| Compound | Case | Functional | Remark | Result |
|---|---|---|---|---|
| freestanding (111)-oriented HfO2 thin film 3 cation layers thick, cut from the ferroelectric orthorhombic Pca2_1 phase | polar axis c, with 1 × (OH⁻ added on the positive face and H⁺ added on the negative face) per 45 Å² cell | HSE06 on r2SCAN+rVV10 geometries | not checked against measurements; sensitive to the arrangement of H; the k-mesh can miss a band edge | ionisation energy E_I on the P+ side 7.21 eV; IP on the negative side of the polarization 6.79 eV; electron affinity χ of the positively poled surface 1.67 eV; χ (P⁻ surface) 1.25 eV; calculated E_gap (counting any surface states) 5.54 eV |
| InGaZnO4 (amorphous) | Zn atom (bonded to 4 O; 2.78 Å from the defect) at interstitial H (charge -1; as a hydroxyl; nearest metals In at 2.6 Å, Zn at 2.6 Å, Ga at 2.7 Å, In at 2.7 Å and In at 2.7 Å) | r2SCAN meta-GGA | such values missed their lab check; a learned potential made the glass; metals trap two of the electrons, and in HSE06 such forms are almost never as stable as charge +1 | ⁶⁷Zn NQCC (C_Q) 21.3 MHz; asymmetry parameter of the nuclear quadrupole interaction 0.56 |
| atomic H adsorbed on Ru/Si-terminated CsCl-type RuSi(110) precovered with 1.2 dmbd per nm² | 1.7 nm² cell, dmbd: 2,3-dimethylbutadiene | rev-vdW-DF2 | this method missed its lab check on clean surfaces; the clean surface's cell may differ in width | change in adsorbate binding energy from the clean surface (positive = weakened, negative = strengthened) -0.09 eV |
| the aqueous cleavage of the Si-O bond of Si(NHSiH3)2(OH)-OSiH3 (a cluster model of silicon oxynitride) by HF with H3O⁺ | 3 further explicit waters, etchant at 1 mol/L, its parts already together, associative path | ωB97M-V/C-PCM//B3LYP-D4 | this method missed its lab check | free energy of adduct intermediate IM3 with respect to the isolated reactants at 25 °C -43.4 kJ mol⁻¹; G_rel of the 4th intermediate (adduct, 25 °C, separated reactants as reference) -17.6 kJ mol⁻¹; free energy of TS5 (Si-O bond breaking) at 25 °C with respect to the separated reactants -2.1 kJ mol⁻¹; relative Gibbs energy of the post-reaction complex (25 °C, separated reactants as zero) -32.8 kJ mol⁻¹ |
| hydroxylated alpha-phase Al2O3 (0001) with 15.3 × 10¹⁴ bridging OH groups per cm² | surface O atom (bonded to H and 2 Al, and to Hf of the adsorbate; donating an H bond to O; level with the adsorbate-free surface's top heavy atom; one of 2 alike) beside the adsorbed product of the step O-H* + Hf(MeCp)2Me(OMe) → O-Hf(MeCp)2(OMe)* + CH4, coverage 0.73 per nm² | PBEsol ΔSCF on r2SCAN+rVV10 geometries | its lab check passed, but had no case like this; the product may have lower forms | O 1s core-electron binding energy (CEBE) from the adsorbate-free substrate's vacuum level on a scale anchored to one measured line 535.77 eV; O 1s CLS relative to the substrate component 1.43 eV |
| bare Ru(0001) | reaction Ru(cymene)(chd) → Ru(cymene)* + chd* (Ru(cymene)(chd) = (1,3-cyclohexadiene)(p-cymene)ruthenium) at a full inhibitor layer of (dimethylamino)trimethylsilane (bound by SiMe3(NMe2) → SiC5H14N* + ½ H2; 1.9 per nm²), less one molecule per cell,, 1.57 nm² cell | rev-vdW-DF2//r2SCAN+rVV10 | not checked against measurements | reaction energy before product desorption, relative to the separated reactants -1.36 eV |
| near-interfacial V_O in an amorphous SiO2/InGaZnO4 bilayer, both layers amorphous | 1.6 Å into the amorphous SiO2 from interface 1, total charge +1, reaction: H in the O vacancy → the vacancy + H on a nearby anion | HISS + transition-state theory with a kT/h prefactor | one path at one site in one model; may include a change elsewhere in the stack; not checked against measurements | common logarithm of the forward rate coefficient in s⁻¹, with zero-point correction, at 125 °C -14.9; common logarithm of the forward rate coefficient in s⁻¹, with zero-point correction, at 400 °C -3.3; log10 of the ZPE-corrected reverse rate constant in s⁻¹ at 125 °C -15.8; log10 of the ZPE-corrected reverse rate constant in s⁻¹ at 400 °C -3.8 |
| the gas-phase ion-pair formation e⁻ + Hf(NMe2)2(OH) → Hf(NMe2)(OH)⁺ + NMe2⁻ + e⁻ | - | PBE0-D3(BJ)//ωB97X-D3(BJ) | not checked against measurements | 0 K thermochemical threshold energy 9.27 eV |
| a-InGaZnO (In:Ga:Zn = 10:1:1) | O atom (of a hydroxyl; neighbours In at 2.12 Å (which has 6 O), In at 2.27 Å (5 O), In at 2.31 Å (6 O); H at 1.002 Å; 1.0 Å from the defect) at interstitial H (charge +1; as a hydroxyl; nearest metals In at 2.7 Å, In at 2.7 Å, In at 2.8 Å, In at 2.8 Å and In at 2.9 Å) | r2SCAN with half a core hole | such values missed their lab check; a learned potential made the glass | O K-edge NEXAFS onset shift referenced to the same atom without the defect 2.19 eV; shift in the center of gravity of the O K-edge absorption relative to the same atom without the defect 1.69 eV |
| clean RuAl(110) | Hf atom (bonded to 4 I, and to 2 Ru and 2 Al of the surface) of intact adsorbed HfI4, coverage 1.00 per nm² | RPBE ΔSCF on r2SCAN+rVV10 geometries | its lab check passed, but had no case like this; partly dissociated, with a bond stretched by over 18%; its calibration, in a metal, may not carry over; less sure for a transition metal in a compound | Hf 4f7/2 XPS peak position on a Fermi-referenced binding-energy scale calibrated with one measured line 15.32 eV |
| gaseous IrCp(PMe3) | name: (cyclopentadienyl)(trimethylphosphine)iridium | ωB97M-V without VV10//ωB97X-D3(BJ) | - | permanent electric dipole moment 2.66 D |
| Si(110) surface with its remaining dangling bonds terminated by H | reaction Si2H6(g) → SiH3* + SiH3* (dissociative adsorption) at two bonded surface atoms (bare Si and bare Si), 1.25 nm² cell | HSE06-D3(BJ)//r2SCAN+rVV10 with a CCSD(T) cluster correction | r2SCAN+rVV10 missed its lab check on barriers | surface reaction barrier from the adsorbed reactant, E_act 0.57 eV; ΔE_TS with reactants at infinite separation as reference 0.11 eV; reverse activation energy 2.78 eV; overall kinetic barrier (largest cumulative energy climb between any state and a later one) 0.57 eV |
| Ir(111) (clean surface) | C atom (in C14H17Ru; bonded to H and 2 C, and to Ir of the surface; one of 2 alike) of reacted Ru(EtCp)2 (split into C14H17Ru (on Ir) and H (on Ir)), coverage 0.98 per nm² | r2SCAN ΔSCF on r2SCAN+rVV10 geometries | not checked against measurements; other products may be lower | C 1s BE shift from Ru(EtCp)2 vapor (reference atom: C bonded to H, 2 C and Ru, with heavy neighbors at 1.43, 1.43 and 2.18 Å), with the work function of the surface before adsorption added -0.22 eV; initial-state part of the C 1s shift (relative to C bonded to H, 2 C and Ru in gaseous Ru(EtCp)2, 1.43, 1.43 and 2.18 Å from its heavy neighbours, after adding the adsorbate-free surface's work function) 2.18 eV; final-state (screening) part of the C 1s shift (relative to C bonded to H, 2 C and Ru in gaseous Ru(EtCp)2, 1.43, 1.43 and 2.18 Å from its heavy neighbours, after adding the adsorbate-free surface's work function) -2.40 eV |
| the reaction Mo(PhEt)2(g) → Mo(s) + 3/2 cyclo[C(CHCH2)CHCHCHCHCH](g) + 2 C2H4(g) | PhEt: ethylbenzene | ωB97M-V with measured sublimation enthalpies | this method missed its lab check | heat of reaction at 298 K (ΔH) 0.91 eV |
| OH-terminated a-MoO3 (4.1 OH/nm²) as a model for molybdenum native oxide | reaction MoCl5 → MoCl4* + Cl* at a full inhibitor layer of aniline (bound by aniline + OH* → C6H6N* + H2O; 2.7 per nm²), 1.46 nm² cell, gas at 10 Pa | transition-state theory on rev-vdW-DF2//r2SCAN+rVV10 | not checked against measurements; a structure isn't fully relaxed; from a constrained structure, not a true saddle; one patch of a glass that a learned potential made; the product can fall back, so it assumes a further step that takes 1 s; with estimated vibrations | log10 of the net rate per site in s⁻¹ at 250 °C, ignoring competing reactions -6.6; log10 of the net rate per site in s⁻¹ at 400 °C, ignoring competing reactions -8.2; log10 of the net rate per site in s⁻¹ at 550 °C, ignoring competing reactions -9.1 |
| α-cristobalite SiO2(101) with 4.9 single silanols per nm² | reaction O-SiMe2(NMe2)* + H2O → O-SiMe(NMe2)(OH)* + CH4 (co-reactant's ligand exchange; following O-H* + SiMe2(NMe2)2 → O-SiMe2(NMe2)* + HNMe2; the grafted Si is bonded to one O of the surface), 1.63 nm² cell | HSE06-D3(BJ)//r2SCAN+rVV10 | r2SCAN+rVV10 missed its lab check on barriers; a higher saddle may lie on the way | surface reaction barrier from the adsorbed reactant, E_act 2.45 eV; ΔE_TS with reactants at infinite separation as reference 1.71 eV; reverse activation energy from the adsorbed products 2.93 eV |